First-principles data

BaSrNb$_{2}$O$_{6}$ [Cmmm], neutral hydrogen at an interstitial site, 30 atoms per supercell by PBE => near-Fermi-level density of states (DOS, window half-width ≈ 0.4 eV) 0.228 states/eV per atom
ScIn$_{4}$GaN$_{6}$ [P3m1] by PBE => calculated largest energy gap near the Fermi level 0.567 eV, calculated E$_{gap}$ (HOMO-LUMO) 0.567 eV
rock-salt MgSe [Fm-3m] by r2SCAN => Poisson's ratio (Voigt–Reuss–Hill average) 0.216, longitudinal wave velocity of the polycrystalline aggregate 5.558 km s⁻¹, transverse sound velocity v$_{t}$ of the polycrystalline aggregate 3.344 km s⁻¹, Debye temperature Θ$_{D}$ from the average sound velocity 403.0 K
PtTe [R-3m], atomically thin sheet, 2-layer by PBE+D3(BJ) => cleavage energy 1.00 J m⁻²